DFT results

CuO (space group P42/mmc), +0.75% biaxial strain in the (001) plane by PBE -> strain perpendicular to the (001) plane -0.527 %
BFO (space group P4mm), biaxially strained by +1% in the (001) plane by rev-vdW-DF2 -> strain perpendicular to the (001) plane -1.315 %
Al2NiRu (space group P4/mmm), biaxially strained by +1.5% in the (001) plane by PBE -> strain perpendicular to the (001) plane -1.063 %
ZrTi3CrN5 (space group I4mm), biaxially strained by -0.8% in the (001) plane by PBEsol -> strain perpendicular to the (001) plane 0.350 %
Ni2Cu (space group I4/mmm), -1% biaxial strain in the (001) plane by PBEsol -> strain perpendicular to the (001) plane 1.294 %
Ga2InN3 (space group I-4m2), biaxially strained by -1% in the (001) plane by PBEsol -> strain perpendicular to the (001) plane 1.131 %
Ni2BaPAs (space group I4mm), biaxially strained by +0.5% in the (001) plane by PBEsol -> strain perpendicular to the (001) plane -0.667 %
AlNi2Hf2 (space group P4/mbm), biaxially strained by +0.8% in the (001) plane by PBE -> strain perpendicular to the (001) plane -0.939 %
BiAgGe2P4 (space group I-4), biaxially strained by +2% in the (001) plane by PBE -> strain perpendicular to the (001) plane -3.488 %
Ca2HfMnBi4 (space group P-4m2), +1.5% biaxial strain in the (001) plane by PBEsol -> strain perpendicular to the (001) plane -1.566 %
TiLaKO4 (space group P4/nmm), biaxially strained by +0.8% in the (001) plane by r²SCAN -> strain perpendicular to the (001) plane -0.889 %
anatase TiO2 (space group I41/amd), +2% biaxial strain in the (001) plane by PBEsol -> strain perpendicular to the (001) plane -2.767 %